First-principles data

- YNbCo2Ge4 [Immm]: the learned potential PET-OMATPES (at r²SCAN's structures) ML-potential formation energy E_form -0.469 eV per atom, E − E(mixture or other trial) by ML potential 42 meV/atom, P_MLIP (DFT cell) 0.4 GPa
- Cs7GaP8O24 [P1]: r²SCAN+rVV10 cell volume per atom 18 Å3/atom
- Nb4NiP [P4/mcc]: r²SCAN+rVV10 density ρ 8.24 g/cc, E_compound − E_competing phases 59 meV/atom, cohesive energy 6.43 eV per atom, total density of states (TDOS) at E_F 0.72 per eV per atom
- SrPt3In2 [P6/mmm]: r2SCAN formation energy per atom -0.8 eV per atom